Calculated properties

Q: What does r²SCAN give for the La-Pt-Cu-Ga compound La₂PtCu₃Ga₄ (P-4m2)?
A: The worst-axis ρ0λ is 23.7 ×10⁻¹⁶ Ω m².

Q: What does r²SCAN give for niobium chromium boride (NbCrB₂) (Amm2)?
A: The worst-axis ρ0λ is 12.9 ×10⁻¹⁶ Ω m².

Task: estimate the r²SCAN result for Mg5Ag (Cm).
Answer: worst-axis ρ0λ 13.9 ×10⁻¹⁶ Ω m²

Task: estimate the r²SCAN result for strontium platinum silver nitride (Sr₂PtAgN) (P4/mmm).
Answer: worst-axis ρ0λ 30.3 ×10⁻¹⁶ Ω m²

Q: What does r²SCAN give for the Hf-Zr-Cu compound HfZrCu (P4/mmm)?
A: The worst-axis ρ0λ is 31.7 ×10⁻¹⁶ Ω m².

Q: What does r²SCAN give for scandium copper germanide (Sc₃CuGe₃) (C2/m)?
A: The worst-axis ρ0λ is 48.1 ×10⁻¹⁶ Ω m².

Q: What does r²SCAN give for the Cu-Ag-Au compound CuAgAu₄ (Cmmm)?
A: The worst-axis ρ0λ is 10.1 ×10⁻¹⁶ Ω m².

Task: estimate the r²SCAN result for Ta₄InC₂S (P-6m2).
Answer: worst-axis ρ0λ 42.1 ×10⁻¹⁶ Ω m²

Q: What does r²SCAN give for the Mo-Pt compound MoPt₂ (I4/mmm)?
A: The worst-axis ρ0λ is 14.2 ×10⁻¹⁶ Ω m².

Q: What does r²SCAN give for cobalt aluminum silicide (Co₅Al₄Si) (P4/mmm)?
A: The worst-axis ρ0λ is 20.9 ×10⁻¹⁶ Ω m² and the transport spin polarization is 30 %.

Q: What does r²SCAN give for scandium ruthenium gallium boride (Sc₃Ru₃Ga₂B) (P-62m)?
A: The worst-axis ρ0λ is 24.6 ×10⁻¹⁶ Ω m².

Task: estimate the r2SCAN+rVV10 result for lanthanum ruthenium selenide (La₄RuSe₃) (P2/c).
Answer: worst-axis ρ0λ 69.4 ×10⁻¹⁶ Ω m²

Q: What does r²SCAN give for NiNb₄C₂S₄ (P2/m)?
A: The worst-axis ρ0λ is 136 ×10⁻¹⁶ Ω m².

Q: What does r²SCAN give for the Ti-Rh-Ir-In compound TiRhIrIn (I-4m2)?
A: The worst-axis ρ0λ is 88.1 ×10⁻¹⁶ Ω m².

Task: estimate the r²SCAN result for strontium palladium bismuth phosphide (SrPd₇Bi₂P₂) (C2/m).
Answer: worst-axis ρ0λ 34.6 ×10⁻¹⁶ Ω m²

Q: What does r²SCAN give for titanium platinum carbide (Ti₃PtC) (Cmcm)?
A: The worst-axis ρ0λ is 45.5 ×10⁻¹⁶ Ω m².

Task: estimate the r²SCAN result for chromium titanium selenide (CrTi₃Se₆) (R-3).
Answer: worst-axis ρ0λ 135 ×10⁻¹⁶ Ω m²

Q: What does r²SCAN give for W3Al8 (C2/m)?
A: The worst-axis ρ0λ is 306 ×10⁻¹⁶ Ω m².

Task: estimate the r²SCAN result for the Co-Ni-Zn compound Co₂NiZn₈ (Immm).
Answer: worst-axis ρ0λ 38.5 ×10⁻¹⁶ Ω m²

Q: What does r²SCAN give for TaPd6Cu (P4/mmm)?
A: The worst-axis ρ0λ is 13.8 ×10⁻¹⁶ Ω m².

Q: What does r²SCAN give for cobalt rhodium antimonide (CoRhSb₂) (P-3m1)?
A: The worst-axis ρ0λ is 17.8 ×10⁻¹⁶ Ω m².

Q: What does r²SCAN give for silver copper tin sulfide (Ag₂CuSnS₄) (I-4)?
A: The worst-axis ρ0λ is 26.3 ×10⁻¹⁶ Ω m².

Q: What does r²SCAN give for yttrium hafnium indium nitride (Y₂Hf₄In₃N₃) (C2/c)?
A: The worst-axis ρ0λ is 73.8 ×10⁻¹⁶ Ω m².

Q: What does r²SCAN give for the Ba-Ni-Rh-In compound Ba₂NiRhIn₆ (R-3m)?
A: The worst-axis ρ0λ is 47.8 ×10⁻¹⁶ Ω m².